rev-vdW-DF2 predicts that SiHCl$_{3}$ adsorbed on the Si-terminated (10$\bar{1}$2) face of NbSi$_{2}$ after preadsorption of 3.9 N(CH$_{3}$)$_{2}$ species per nm² (1.53 nm² cell) has a d(Cl–Si) in the adsorbate of 2.05 Å and a d(Si–H) in the adsorbate of 1.48 Å.